DFT results

Compound	Symmetry	System	Functional	Result
orthorhombic Nb$_{6}$Cr$_{2}$Sn intermetallic	No. 44	+1.5% biaxial strain in the (001) plane	DFT (r2SCAN)	maximum first-shell Nb–neighbour separation r$_{max}$ 3.392 Å; strain along the (001) plane normal -1.431 %
monoclinic Ba$_{2}$LaNbO$_{6}$ (barium lanthanum niobium oxide)	No. 12	-3% uniaxial strain along [010]	hybrid DFT (HSE06)	maximum first-shell Nb–neighbour separation r$_{max}$ 2.004 Å; strain averaged over the two transverse directions 0.905 %
CuNbO3	P21/c	+0.8% biaxial strain in the (100) plane	DFT (r2SCAN)	maximum first-shell Nb–neighbour separation r$_{max}$ 2.205 Å; strain along the (100) plane normal -1.120 %
Ta3NbO6	P-1	+1.2% uniaxial strain along [100]	DFT (r2SCAN)	maximum first-shell Nb–neighbour separation r$_{max}$ 2.296 Å; strain averaged over the two transverse directions -0.284 %
monoclinic Sr$_{2}$MgNbO$_{6}$ (strontium magnesium niobium oxide)	No. 12	+1.5% biaxial strain in the (001) plane	DFT (r2SCAN)	maximum first-shell Nb–neighbour separation r$_{max}$ 1.982 Å; strain along the (001) plane normal -1.058 %
HfNbSe2Te2	C2/m	+1% biaxial strain in the (100) plane	r²SCAN+rVV10	maximum first-shell Nb–neighbour separation r$_{max}$ 2.815 Å; strain along the (100) plane normal -0.653 %